Simulation summary

Formula  Symmetry  System  Theory  Remark  Result
titanium (Ti)  P6_3/mmc, no. 194  cobalt impurity atoms dissolved  DFT (r2SCAN)  this method missed its lab check on differences between solutes; this route is in doubt  activation energy for vacancy-mediated diffusion at equilibrium, referenced to the most stable site 2.98 eV
YZnGe  P63/mmc  r2SCAN structure  hybrid DFT (HSE06)  -  vF (Fermi-surface average) 6.57 ×10⁵ m/s
tetragonal (P42/nmc) ZrO2 with Y on 6.25% of the cation sites, Ge on 3.12% of the cation sites and compensating vacancies on 1.56% of the O sites  -  stress-free, one quasi-random Zr29Y2GeO63 cell  hybrid DFT (HSE06)  not checked against measurements  orientationally averaged ε∞ 4.64
monoclinic Hf0.5Zr0.5O2, space group P21/c, doped with strontium (3.12% of cation sites) and containing 1.56% compensating oxygen vacancies  -  epitaxially strained to the (111) plane of the polar phase at -1% biaxial strain, in its own lowest-energy orientation, single Zr16Hf15SrO63 SQS  r2SCAN+rVV10  not checked against measurements; the monoclinic phase is strongly distorted  average low-frequency dielectric constant at constant strain 26.6; static out-of-plane κ at fixed strain, long axis ≈55° and twofold axis ≈55° from the film normal, normal within its acute angle 24.4; orientationally averaged ε∞ 4.68; minimum principal static dielectric constant (clamped, constant strain) 17.1; intermediate principal clamped static permittivity ε^S 24.1; ε_max^S (static, largest principal value) 38.4
3C-silicon carbide  -  oxygen on the carbon site complexed with a silicon-site vacancy, 3C polytype, charge +1, spin 3/2, about C3v symmetry, nucleus: Si with 4 C at 1.85 to 1.89 Å, 1.85 Å from the atom with the most spin, mean of 3 alike  PBEsol on HSE06 geometries  a state with opposed spins is lower; not HSE06's ground state  atomic spin population (Voronoi partitioning) 0.014 electrons
surface-bound AlClF on aluminum-terminated Al3Ta(110)  -  -  RPBE//rev-vdW-DF2  the same calculation in rev-vdW-DF2 missed its lab check  formation energy referenced to solid Al and gas-phase HCl, HF and H2 -2.90 eV
the reaction C2H4* → 2 CH2* on Al/Rh-terminated RhAl(110)  -  -  RPBE//rev-vdW-DF2  not checked against measurements  reaction energy at infinite separation of the adsorbed species 1.47 eV
wurtzite AlN with Zn on 16.7% of the cation sites and Ti on 16.7% of the cation sites  -  (0001) film at 0% biaxial strain, one quasi-random Al32Zn8Ti8N48 cell  r2SCAN+rVV10  -  cell volume normalized per cation site 21.79 Å3; c/a axial ratio 1.590; average internal cell parameter u, in units of c 0.3833; average in-plane stress (positive = tensile, negative = compressive) 0.0 GPa